Calculated properties

Q: What does PET-OMAD-S (machine-learned potential) give for aluminum antimonide [F-43m] (+0.75% shear strain between [110] and [001])?
A: The energy relative to the unstrained cell is 0.189 meV/atom and the shear stress is 0.282 GPa.

Task: estimate the GGA-PBEsol result for chalcopyrite-type CuPN2 (-3.6% uniaxial strain along [001], other dimensions held).
Answer: energy relative to the unstrained cell 14.02 meV/atom and uniaxial stress, positive in tension -13.38 GPa

Q: What does HSE06 give for AuGe2SiP4 [Fmm2]?
A: The theoretical band gap is 0.00 eV.

Q: What does GGA-PBEsol give for HfScSi [Ima2]?
A: The bulk modulus is 114 GPa.

Task: estimate the GGA-PBEsol result for TaVSi2P2 [P4mm] (on the lattice of TaVSi2As2).
Answer: lowest optical phonon at the zone centre (negative if imaginary) 116.4 cm⁻¹

Task: estimate the r2SCAN+SOC result for Sr2MgAg [P4mm].
Answer: volume 33.6 Å³ per atom

Q: What does r²SCAN give for bismuth oxytelluride [I4/mmm] (-1.6% biaxial strain in the (110) plane)?
A: The energy relative to the unstrained cell is 5.246 meV/atom and the mean in-plane stress, positive in tension is -2.672 GPa.

Task: estimate the BEEF-vdW result for Au2CdHfSe2Te2 [Fmm2].
Answer: energy of formation -0.35 eV per atom

Task: estimate the r²SCAN result for titanium(IV) nitride [Pnma].
Answer: lowest optical phonon at the zone centre (negative if imaginary) -63.84 cm⁻¹

Task: estimate the GGA-PBEsol result for ordered CdTe0.75Se0.25 [P-43m].
Answer: longitudinal speed of sound in a polycrystal 3.300 km/s, transverse speed of sound in a polycrystal 1.567 km/s and elastic Debye temperature 164.1 K

Q: What does GGA-PBEsol give for CdIn2HfO6 [R3]?
A: The static permittivity is 15.4.

Task: estimate the GGA-PBEsol result for Mg4VPAs6 [Cm] (remark: without LO-TO splitting).
Answer: top optical phonon 384 cm⁻¹

Task: estimate the HSE06 result for Sc3As2S [P-3m1] (remark: without LO-TO splitting).
Answer: top optical phonon 298 cm⁻¹

Task: estimate the r²SCAN result for LaPdSb [F-43m].
Answer: lowest optical phonon at the zone centre (negative if imaginary) 102.3 cm⁻¹

Q: What does LDA give for MnFe7N2 [I4/mmm] (remark: not the ground state; doubtful: it includes the strain energy of another functional's geometry)?
A: The energy of formation is -0.16 eV per atom.

Q: What does SevenNet-0+D3(BJ) (machine-learned potential) give for BiSbSTe2 [C2/m]?
A: The bulk modulus is 37 GPa.

Task: estimate the r²SCAN result for TiAuZnGa [Pmmm].
Answer: density of states within about 0.2 eV of the Fermi level 0.515 states/eV per atom and mean Fermi velocity 4.751 10⁵ m/s

Q: What does HSE06 give for antiperovskite tetramanganese nitride (+1.5% uniaxial strain along [001], other dimensions held) (remark: without LO-TO splitting)?
A: The top optical phonon is 549 cm⁻¹.

Task: estimate the GGA-PBEsol result for TiTa2Sb [P4_2/mmc].
Answer: volume 17.7 Å³ per atom

Task: estimate the PET-OMat-S (machine-learned potential) result for TbMnCoSi2 [I-4m2].
Answer: highest zone-centre vibration of the computed cell 397.9 cm⁻¹ and energy of mixing from TbMn2Si2 and TbCo2Si2 in the I4/mmm structure 29.60 meV/atom

Q: What does GGA-PBEsol give for Hf2MnRh [P4/mmm]?
A: The lowest optical phonon at the zone centre (negative if imaginary) is 84.22 cm⁻¹.

Q: What does r²SCAN give for Ba3Cd3SbAs2H3 [R3]?
A: The hole mass (harmonic mean over directions) is 0.284 m_e.

Q: What does PET-OMat-S (machine-learned potential) give for Pb5SSe3Te [I4mm] (-2.25% uniaxial strain along [001])?
A: The volume is 30.3 Å³ per atom.

Q: What does HSE06 give for HgBi2F8 [C2/m]?
A: The volume is 16.6 Å³ per atom.